At the r2SCAN+rVV10 level, Mo₄S₇Te (space group Cm) shows a theoretical widest DOS gap near the Fermi level EF of 0.713 eV and a theoretical HOMO-LUMO energy gap ΔEHL of 0.713 eV.
According to DFT (PBEsol), the (1 0 0) face of K₂CdGeO₄ (space group I4̄) (thickness t = 14.7 Å) has a conduction band minimum below the vacuum level of 3.54 eV.
According to r2SCAN meta-GGA, the (1 0 0) face of Ru₂NiCuAl₄ (space group I4mm) (thickness t = 4.0 Å) has a density of states N(E) averaged over approximately EF ± 0.2 eV of 0.600 states/eV per atom.
According to r2SCANh, the neutral Hf self-interstitial in HfPt₂O₆ (space group P3̄1m) (supercell of 27 atoms) has a theoretical HOMO-LUMO energy gap ΔEHL of 0.812 eV.
At the r2SCAN meta-GGA level, a neutral Zn vacancy (site 1 of 3) in Ca6Zn5Ga (space group Cmmm) (36-atom cell, from the pure elements) shows an energy of formation of 0.63 eV.
At the HSE12s level, the (112̄0) face of CaAu₂AgZn₂ (space group P3̄m1) (thickness t = 8.9 Å) (remark: doubtful) shows a density of states N(E) averaged over approximately EF ± 0.2 eV of 0.374 states/eV per atom.
According to HSE06 hybrid DFT, Cd₅OS₄ (space group I4̄m2) has a theoretical band-gap energy of 1.71 eV.
At the HISS level, the (0 0 1) face of Ti₅TaRu₆ (space group Immm) (thickness t = 6.5 Å) (remark: doubtful: it includes the strain energy of another functional's geometry) shows a surface formation energy of 3.18 J/m2.
According to vdW-DF-cx, Mo on the Cr site (site 1 of 2) in HfNb₂Cr₂N₅ (space group R3m) (substituted fraction x = 1/8) has a largest on-site spin moment of 2.396 μB.
At the DFT (PBEsol) level, Sb substituting for Mo (site 3 of 3) in W3Mo3Cr2N8 (space group P3m1) (11.1% Sb) (remark: doubtful) shows a lattice constant a of 2.797 Å, a lattice parameter c of 23.48 Å and a volumetric strain based on volume per atom of 5.423 %.
According to r2SCAN meta-GGA, Si on the P site (site 1 of 6) in In₂GaP₃ (space group Cm) (Si doping level: 8.33%) has a lattice constant a of 15.15 Å, a b of 4.040 Å, a lattice parameter c of 9.781 Å, an average distance from the impurity site to the 4 nearest atoms of 2.473 Å and a volumetric strain based on volume per atom of 0.568 %.
According to HSE06 hybrid DFT, a neutral P antisite on the In site (next to 3 P and 1 Sb) in In₂GaPSb₂ (space group P3m1) (supercell of 24 atoms) has a theoretical HOMO-LUMO energy gap ΔEHL of 0.090 eV.
According to DFT-LDA, B4AlP3As2 (space group Imm2) has an average volume per atom of 13.7 Å^3/atom.
According to r2SCAN meta-GGA, a neutral H interstitial in Sr₁₄CaMg (space group P4/mmm) (32-site supercell, all Δμ = 0 relative to the elemental phases) has an energy of formation of -0.88 eV.
According to HSE06 hybrid DFT, the (101̄0) face of TiNbSi (space group P6̄2m) (thickness t = 17.6 Å) has a density of states N(E) averaged over approximately EF ± 0.2 eV of 0.381 states/eV per atom.
At the rVV10 level, Zr₂S₃Se (space group Pmn2₁) shows a directional harmonic mean hole mass ⟨1/mh*⟩⁻¹ of 0.458 m_0, a shear modulus (VRH average) of 19.74 GPa, a Young's modulus E in the Hill approximation of 50.23 GPa and a ν_VRH of 0.272.